Calculated properties

compound	symmetry	system	theory	remark	result
(101) surface of α-cristobalite SiO₂ with a single-silanol density of 4.9 nm⁻²	-	C atom (in C3H9AlNO; bonded to H, O and 2 C) of the adsorbed product of the step O-AlMe(OiPr)* + NH3 → O-Al(NH2)(OiPr)* + CH4 (earlier: AlMe2(OiPr) monomer binds at O-H and loses Me as CH4), areal coverage of 0.61 per square nanometer	r²SCAN ΔSCF on r²SCAN+rVV10 geometries	not checked against measurements; the product may have lower forms	chemical shift of the C 1s binding energy against C with H, O and 2 C neighbours in a free dimethylaluminium isopropoxide (DMAI) molecule 0.06 eV; initial-state part of the C 1s shift (relative to C bonded to H, O and 2 C in gaseous AlMe2(OiPr)) 0.60 eV; final-state (screening) part of the C 1s shift (relative to C bonded to H, O and 2 C in gaseous AlMe2(OiPr)) -0.54 eV
amorphous In-Zn oxide (In:Zn = 1:3)	-	random O atom, defect-free	LAK with a full core hole on r²SCAN geometries	such values missed their lab check; a learned potential made the glass	normalized first moment of the O K-edge XAS (528 to 548 eV, 1 eV broadening, aligned to the measured ZnO peak), averaged across the 6 sites with bonds to 2 In and 2 Zn 538.44 eV; normalized first moment of the O K-edge XAS (528 to 548 eV, 1 eV broadening, aligned to the measured ZnO peak), averaged across the 3 sites with bonds to 3 In and 1 Zn 538.26 eV; normalized first moment of the O K-edge XAS (528 to 548 eV, 1 eV broadening, aligned to the measured ZnO peak), averaged across the 11 sites with bonds to 1 In and 3 Zn 538.49 eV; mean O K-edge centroid energy for O bonded to 4 Zn (6 sites, 528–548 eV window, 1 eV broadening, calibrated against the experimental ZnO peak) 538.60 eV
interstitial vanadium inside the layer in free-standing monolayer 2H-MoS2	-	-	DFT-HSE06	the same atoms are lower as another defect; a hybrid suits the metal reservoir poorly; not checked against measurements	formation enthalpy of the neutral defect with respect to bcc V 3.47 eV
a-InGaZnO₄	-	O atom (bonded to 3 In and 1 Ga; 3.47 Å from the defect) at an O vacancy holding two H (charge +2; as one H on metal and a hydroxyl; the missing O was bonded to 2 In, 1 Ga and 1 Zn; nearest metals In at 2.0 Å, Zn at 2.1 Å, Ga at 2.3 Å, In at 2.8 Å and Zn at 3.2 Å)	LAK on r²SCAN geometries	such values missed their lab check; a learned potential made the glass; the sign means little, as η is near 1	¹⁷O quadrupolar coupling constant C_Q -1.46 MHz
amorphous multicomponent oxide with In, Ga and Zn cations in a mole ratio of 2:1:2	-	Zn atom (bonded to 4 O; 3.68 Å from the defect) at an O vacancy (charge 0; the missing O was bonded to 1 In, 1 Ga and 1 Zn; nearest metals Ga at 1.5 Å, Zn at 1.6 Å, In at 2.2 Å, Zn at 3.3 Å and Zn at 3.4 Å)	HSE06 on r²SCAN geometries	such values missed their lab check; a learned potential made the glass	⁶⁷Zn C_Q -21.8 MHz
neutral He atom interacting with a neutral Na atom in vacuum	-	lowest state found, referenced to the free atoms	scalar-relativistic ωB97M-V	not checked against measurements	energy relative to the separated atoms at R = 0.6 Å 55.85 eV; energy relative to the separated atoms at R = 0.7 Å 37.55 eV; energy relative to the separated atoms at R = 0.8 Å 24.66 eV; energy relative to the separated atoms at R = 0.9 Å 16.01 eV; energy relative to the separated atoms at R = 1 Å 10.37 eV; energy relative to the separated atoms at R = 1.1 Å 6.730 eV
HfO₂/SiO₂ doped with La on (001)-oriented Si	-	Si atom (bonded to 3 Si at 2.35 to 2.40 Å; 0.0 Å from the defect's centre; 0.4 Å into the Si from the Si/SiO2 interface at the channel's upper face) at a Si dangling bond (backed by three Si) (charge -1; 0.4 Å into the Si from the Si/SiO2 interface at the channel's upper face) in a stack	DFT-HSE06	one small model of the interface	Si IAO charge (ground state) -0.32 e
amorphous multicomponent oxide with In, Ga and Zn cations in a mole ratio of 4:1:1	-	In atom (bonded to 5 O and 1 H; to 6 O without the defect; 1.84 Å from the defect) at an O vacancy holding one H (charge -1; as H on metal; the missing O was bonded to 1 In and 2 Ga; nearest metals Zn at 1.7 Å, In at 1.8 Å, In at 2.3 Å, In at 2.4 Å and Ga at 3.5 Å)	DFT-r2SCAN	not checked against measurements; a learned potential made the glass; metals trap two of the electrons, and in HSE06 such forms are almost never as stable as charge +1; without the cell's charged background, about 0.2 eV higher per unit of positive charge; with the core hole its sign may differ	initial-state In 1s core-level binding energy shift relative to the In average in the defect-free film 0.14 eV; initial-state indium 1s core-electron binding energy minus that of the same atom without the defect -0.04 eV
gaseous IrF2	-	name: iridium difluoride	binary-encounter-Bethe (BEB) theory on Hartree-Fock orbitals with an ωB97M-V threshold	not checked against measurements; Hartree-Fock's electronic state may differ from DFT's	electron-impact TICS at 12 eV 0.0938 Å²; electron-impact TICS at 15 eV 0.517 Å²; electron-impact TICS at 20 eV 1.63 Å²; electron-impact TICS at 30 eV 3.78 Å²; electron-impact TICS at 50 eV 5.82 Å²; electron-impact TICS at 70 eV 6.57 Å²
amorphous In-Ga-Zn oxide (In:Ga:Zn = 10:1:1)	-	O atom (bonded to 2 In and 1 Ga; 3.95 Å from the defect) at interstitial H (charge -1; as a hydroxyl; nearest metals Zn at 2.5 Å, In at 2.6 Å, In at 2.7 Å, In at 3.4 Å and In at 3.6 Å)	DFT-r2SCAN	not checked against measurements; a learned potential made the glass; it may ionize in a larger cell; metals trap two of the electrons, and in HSE06 such forms are almost never as stable as charge +1; includes a lasting rearrangement of the glass; without the cell's charged background, about 0.2 eV higher per unit of positive charge; with the core hole its sign may differ	initial-state O 1s core-level binding energy shift relative to the O average in the defect-free film 0.30 eV; initial-state oxygen 1s core-electron binding energy minus that of the same atom without the defect 0.14 eV
alpha-Al₂O₃	#167	substitutional C impurity at the O site, C2-symmetric defect with net charge 0	DFT-r2SCAN	-	interatomic distance d_C–Al from the defect C, averaged over 2 adjacent Al atoms 1.931 Å; net spin magnetic moment 2 μB
gas-phase reaction Pt(CH3)3Cp → Pt(CH3)2Cp + CH3	-	-	rev-vdW-DF2//PBE0-D3(BJ)	not checked against measurements	heat of reaction, ΔH, at 298 K 218.9 kJ/mol
anatase (TiO₂)	-	substitutional Ta impurity at the Ti site	DFT-HSE06	a further charge may be stable; this method missed its lab check	highest stable charge q 1 e; minimum stable charge state 0.00 e
monoclinic Ga₂O₃	-	substitutional Ni impurity at the Ga site, octahedral Ga site, charge -1, 2 unpaired electrons, no free-carrier scattering, averaged over directions	r²SCAN + T-matrix and Boltzmann transport	this method missed its lab check on dopants that give free carriers; the defect's scattering is probably a little low; leaves out scattering by the defect's spin or reorientation	n_defect for a 10% reduction in κL at 300 K 4e+20 cm⁻³
wurtzite GaN doped with 12.5% Sc on the cation sites	-	σ = 0, monodomain, single SQS configuration, Ga₄₂Sc₆N₄₈	DFT (LDA)	the same calculation in r2SCAN+rVV10 missed its lab check	33 component of the piezoelectric strain tensor d 4.9 pm/V; 31 component of the piezoelectric strain tensor d -2.3 pm/V; 15 component of the piezoelectric strain tensor d -3.6 pm/V; effective thin-film piezoelectric constant d33,f, clamped in plane, along c 3.33 pm/V
GaAs	-	complex formed by an As monovacancy and a H interstitial, charge +1, spin 1/2, about Cs symmetry, nucleus: Ga with 3 As at 2.46 to 2.48 Å and 1 H at 2.79 Å, with the most spin	r²SCAN on HSE06 geometries	this charge is never the stable one	spin-up minus spin-down electron count in the atom's Voronoi cell 0.352 electrons
amorphous multicomponent oxide with In, Ga and Zn cations in a mole ratio of 2:1:3	-	In atom (neighbours O at 2.08, 2.14, 2.19, 2.21, 2.31 and 2.41 Å; nearest metal Zn at 2.99 Å; 4.99 Å from the defect) at an O vacancy (charge +1; the missing O was bonded to 2 In, 1 Ga and 1 Zn; nearest metals In at 1.9 Å, Zn at 2.2 Å, Ga at 2.3 Å, In at 2.8 Å and Zn at 3.7 Å)	HSE06 on r²SCAN geometries	not checked against measurements; a learned potential made the glass; this method's Ga and In couplings were 30 to 70% too small in two measured radicals; the isotropic part lacks core polarization; this form is never the stable one in HSE06	A_iso(¹¹⁵In) 131 MHz; smallest-magnitude principal value of the ¹¹⁵In hyperfine tensor 127 MHz; ¹¹⁵In hyperfine interaction along the principal axis of second-strongest coupling 127 MHz; largest-magnitude principal value of the ¹¹⁵In hyperfine tensor 138 MHz
Si₃Ge (space group P-4m2) with 12.5% of the Ge atoms replaced by Te (1.5×10²¹ cm⁻³)	-	ordered-alloy model without spin-orbit coupling, periodic arrangement of neutral dopant atoms, undoped bulk r2SCAN cell dimensions	LAK on r²SCAN geometries	not checked against measurements	energy of the conduction valley at 0.33 of the way from Γ to Z relative to the band edge (undoped host) 0.156 eV; change on doping in the energy of the conduction valley at 0.33 of the way from Γ to Z relative to the band edge 0.229 eV
amorphous multicomponent oxide with In, Ga and Zn cations in a mole ratio of 2:1:1	-	O atom (bonded to 4 In; 3.95 Å from the defect) at an O vacancy (charge +2; the missing O was bonded to 1 In, 1 Ga and 2 Zn; nearest metals Zn at 1.9 Å, Ga at 2.0 Å, In at 2.0 Å, Zn at 2.7 Å and Zn at 3.7 Å)	HSE06 on r²SCAN geometries	such values missed their lab check; a learned potential made the glass; includes a lasting rearrangement of the glass	¹⁷O quadrupolar coupling constant C_Q 3.04 MHz
cubic BAs	#216	substitutional Sb impurity at the B site	DFT-HSE06	-	PL FWHM (300 K, hole capture, initial charge +1) 0.16 eV
the gas-phase silylation Pt(CH3)2(cod) + Si2H6 → Pt(SiH3)(CH3)(cod) + SiH3CH3	-	cod: 1,5-cyclooctadiene	transition-state theory with Eckart tunneling on r²SCAN-D4//ωB97X-D3(BJ)	not checked against measurements	common logarithm of the high-pressure limiting rate coefficient in cm³ molecule⁻¹ s⁻¹ at 100 °C -26.8; common logarithm of the high-pressure limiting rate coefficient in cm³ molecule⁻¹ s⁻¹ at 200 °C -24.5; common logarithm of the high-pressure limiting rate coefficient in cm³ molecule⁻¹ s⁻¹ at 300 °C -22.9; common logarithm of the high-pressure limiting rate coefficient in cm³ molecule⁻¹ s⁻¹ at 400 °C -21.8
thermal ALD of CuAl2 on Al-terminated θ-CuAl2(001) from [CuCl]3, then AlH(CH3)2	-	doses: 10 Pa for 2 s then 100 Pa for 10 s, with 5 s purges	a mean-field microkinetic model on r²SCAN+rVV10//rev-vdW-DF2 (worse than guessing on published processes)	this model missed its lab check; growth from the precursor alone may be false; saturation is unsure, as dense layers rebuild the surface; unlimited, CVD-like growth from an endless supply of gas, off the film's composition, with solid C favoured; the amount may depend on the film's assumed reach; the co-reactant alone keeps depositing its own metal	net Al loading per cycle at T = 200 °C 120000 atoms/nm²; net Cu loading per cycle at T = 200 °C 66 atoms/nm²; net Al loading per cycle at T = 300 °C 1.9e+06 atoms/nm²; net Cu loading per cycle at T = 300 °C 67 atoms/nm²; net Al loading per cycle at T = 400 °C 4.8e+06 atoms/nm²; net Cu loading per cycle at T = 400 °C 68 atoms/nm²
monoclinic HfO₂(1̄11) with hydroxyl coverages of 2.3 OH/nm² (terminal) and 2.3 OH/nm² (bridging)	-	reaction O-H* + Hf(NEt2)4 → O-Hf(NEt2)3* + HNEt2 (first ligand exchange), 1.31 nm² surface cell	ωB97M-V//r²SCAN+rVV10	r2SCAN+rVV10 missed its lab check on barriers; crowded by its periodic images; includes a rearrangement after desorption	overall reaction barrier, maximum energy rise from any state to a subsequent state, including product desorption 0.06 eV
amorphous multicomponent oxide with In, Ga and Zn cations in a mole ratio of 1:1:4	-	O atom (bonded to 1 In and 2 Zn; to 1 In and 3 Zn without the defect; 3.51 Å from the defect) at interstitial H (charge +1; as a hydroxyl; nearest metals Zn at 2.5 Å, In at 2.6 Å, Ga at 2.7 Å, In at 2.8 Å and Zn at 2.9 Å)	HSE06 on r²SCAN geometries	such values missed their lab check; a learned potential made the glass	¹⁷O quadrupolar coupling constant C_Q 3.56 MHz